Task: estimate the LAK result for NbReSi4 [P-1, triclinic].
Answer: electronic DOS in a window of about ±0.4 eV centered on the Fermi energy 0.162 states/eV per atom

Q: What does PBEsol give for CSi3 [P3m1, trigonal]?
A: The electronic DOS in a window of about ±0.4 eV centered on the Fermi energy is 0.240 states/eV per atom.

Q: What does PBE give for Fe substituting for Al (next to 4 Al and 10 Li) in Li5Al4 [P-3m1] (1 in 16)?
A: The electronic DOS in a window of about ±0.4 eV centered on the Fermi energy is 0.247 states/eV per atom, the electron spin polarization in an energy window around EF is -18.32 %, the total spin magnetic moment of the cell is 2.266 Bohr magnetons and the largest atomic spin magnetic moment is 2.422 Bohr magnetons.

Task: estimate the PBE+D3(BJ) result for a Cl atom occupying a S lattice site (site 3 of 3) in TiMoS3Se [P3m1, trigonal] (1 in 12) (remark: doubtful).
Answer: electronic DOS in a window of about ±0.4 eV centered on the Fermi energy 0.340 states/eV per atom